{"formula": "palladium cadmium phosphide (Pd5CdP)", "sg": "P4/mmm", "case": "constrained to the Pd5GaP lattice", "xc": "r2SCAN", "bulk resistivity at room temperature [micro-ohm cm]": 9.4}
{"formula": "TiNb2Ta2N5", "sg": "P3m1", "xc": "PBEsol", "bulk resistivity at room temperature [micro-ohm cm]": 34.1}
{"formula": "BaMg2PtAu", "sg": "I4mm", "xc": "r2SCAN", "bulk resistivity at room temperature [micro-ohm cm]": 13.5}
{"formula": "titanium palladium telluride (TiPdTe4)", "sg": "P-3m1", "xc": "r2SCAN", "bulk resistivity at room temperature [micro-ohm cm]": 83.3}
{"formula": "Mg-Au-Al compound MgAuAl", "sg": "Cmcm", "xc": "PBEsol", "bulk resistivity at room temperature [micro-ohm cm]": 12.6}
{"formula": "vanadium zinc nitride (V2ZnN)", "sg": "P6_3/mmc", "case": "constrained to the Ti2ZnN lattice", "xc": "PBEsol", "bulk resistivity at room temperature [micro-ohm cm]": 36.5}
{"formula": "rocksalt hafnium nitride", "sg": "Fm-3m", "xc": "PBEsol", "bulk resistivity at room temperature [micro-ohm cm]": 11.0, "experiment": "resistivity 33 μΩ cm (rock-salt, bulk, approximate)"}
{"formula": "zirconium tantalum molybdenum silicide (ZrTaMoSi6)", "sg": "P2", "xc": "r2SCAN", "bulk resistivity at room temperature [micro-ohm cm]": 34.3}